At the harmonic transition-state theory on r2SCAN+rVV10//rev-vdW-DF2 level, CCHCHCHCH(C)O(ads) → CHCHCHC(ads) + CCHO(ads) on Ru(101̄1) (remark: the same calculation in rev-vdW-DF2 missed its lab check on barriers) shows a log10 of the forward rate constant in s⁻¹ (200 °C) of 9.2, a log10 of the forward rate constant in s⁻¹ (300 °C) of 10.0, a log10 of the forward rate constant in s⁻¹ (400 °C) of 10.5 and a log10 of the backward rate constant in s⁻¹ (300 °C, per site at unit coverages) of -1.0.
According to harmonic transition-state theory on rev-vdW-DF2, the MoN(a) → Mo(a) + N(a) dissociation step on the Mo(111) facet (remark: this method missed its lab check on barriers) has a log10 of the forward rate constant in s⁻¹ (200 °C) of 4.6, a log10 of the forward rate constant in s⁻¹ (300 °C) of 6.0, a log10 of the forward rate constant in s⁻¹ (400 °C) of 7.1 and a log10 of the backward rate constant in s⁻¹ (300 °C, per site at unit coverages) of 3.2.